Computed values

With SevenNet-l3i5 (machine-learned potential), we obtain for MgHfCuZn in F-43m, no. 216 a Hill-averaged shear modulus G_H of 39.04 GPa, a Young's modulus (Voigt–Reuss–Hill average) of 104.1 GPa, a C11 of 143.5 GPa, a C12 of 83.91 GPa, a C44 of 46.78 GPa and a Poisson's ratio (Hill) of 0.333.

Calculations on CaNbB4 in P6/mmm, no. 191 with SevenNet-0 (machine-learned potential) yield a Hill-averaged shear modulus G_H of 103.7 GPa, a Young's modulus (Voigt–Reuss–Hill average) of 269.1 GPa, a C11 of 352.0 GPa, a C12 of 161.3 GPa, a C13 of 137.5 GPa and a C33 of 422.3 GPa.

With PBEsol, we obtain for In8Bi3P5 in I-4m2, no. 119 a Hill-averaged shear modulus G_H of 20.28 GPa, a Young's modulus (Voigt–Reuss–Hill average) of 53.68 GPa, a max. Γ phonon freq. (computed cell) of 286.5 1/cm, an alloy formation enthalpy from the F-43m parent compounds InP and InBi of 81.65 meV per atom, a Poisson's ratio (Hill) of 0.324 and a polycrystalline longitudinal sound velocity of 3.615 km/s.

With PBEsol, we obtain for ordered Ga0.25Al0.75P0.75As0.25 in Pm, no. 6 a Hill-averaged shear modulus G_H of 45.48 GPa, a Young's modulus (Voigt–Reuss–Hill average) of 115.2 GPa, a Poisson's ratio (Hill) of 0.267, an empirical Vickers hardness estimate of 6.867 GPa and a polycrystalline longitudinal sound velocity of 6.737 km/s.

With PBEsol, we obtain for ordered Mg0.2Cd0.4Zn0.4O in R3m, no. 160 a Hill-averaged shear modulus G_H of 28.14 GPa, a Young's modulus (Voigt–Reuss–Hill average) of 78.19 GPa, a C11 of 160.5 GPa, a C12 of 89.13 GPa and a C13 of 88.58 GPa.

Calculations on GdSc5TeO12 in P1 with PBEsol yield a Hill-averaged shear modulus G_H of 75.20 GPa, a Young's modulus (Voigt–Reuss–Hill average) of 195.7 GPa, a max. Γ phonon freq. (computed cell) of 718.1 1/cm, a maximum local spin moment of 6.819 Bohr magnetons, an alloy formation enthalpy from the R-3 parent compounds Gd6TeO12 and Sc6TeO12 of 14.52 meV per atom and a Poisson's ratio (Hill) of 0.301.

Calculations on HfZrCdAg in P4mm, no. 99 with PET-MAD-S 1.6 (machine-learned potential) (remark: doubtful: it relaxed to a cell whose proportions differ from the given one's by over 8%) yield a Hill-averaged shear modulus G_H of 32.79 GPa, a Young's modulus (Voigt–Reuss–Hill average) of 87.10 GPa, a C11 of 124.5 GPa, a C12 of 44.89 GPa, a C13 of 78.48 GPa and a C33 of 113.8 GPa.

With PET-OMAD-S (machine-learned potential), we obtain for CdHg2Zn2S5 in R3m a Hill-averaged shear modulus G_H of 20.13 GPa, a Young's modulus (Voigt–Reuss–Hill average) of 54.61 GPa, a C11 of 86.02 GPa, a C12 of 49.04 GPa, a C13 of 46.51 GPa and a C33 of 118.5 GPa.

Calculations on Zr3Te2Se in R32, no. 155 with HSE06 yield a Hill-averaged shear modulus G_H of 67.69 GPa, a Young's modulus (Voigt–Reuss–Hill average) of 168.9 GPa, a max. Γ phonon freq. (computed cell) of 240.0 1/cm, an alloy formation enthalpy from the P-6m2 parent compounds ZrTe and ZrSe of 45.15 meV per atom, a Poisson's ratio (Hill) of 0.248 and a polycrystalline longitudinal sound velocity of 5.190 km/s.

With PET-MAD-S 1.6 (machine-learned potential), we obtain for W2TiSiC4 in P3m1 a Hill-averaged shear modulus G_H of 71.88 GPa, a Young's modulus (Voigt–Reuss–Hill average) of 193.0 GPa, a C11 of 281.9 GPa, a C12 of 120.5 GPa, a C13 of 177.3 GPa and a C33 of 375.6 GPa.

With r2SCAN, we obtain for Ba2RhVO6 in Fm-3m, no. 225 a Hill-averaged shear modulus G_H of 94.40 GPa, a Young's modulus (Voigt–Reuss–Hill average) of 240.9 GPa, a C11 of 289.7 GPa, a C12 of 124.2 GPa and a C44 of 103.1 GPa.

With PET-OMAD-S (machine-learned potential), we obtain for Li2InBiTe4 in P2/m a Hill-averaged shear modulus G_H of 21.76 GPa, a Young's modulus (Voigt–Reuss–Hill average) of 53.25 GPa, a Poisson's ratio (Hill) of 0.223, a polycrystalline longitudinal sound velocity of 3.071 km/s, a S-wave velocity of the polycrystalline material of 1.833 km/s and a Debye temperature from elastic constants of 200.9 K.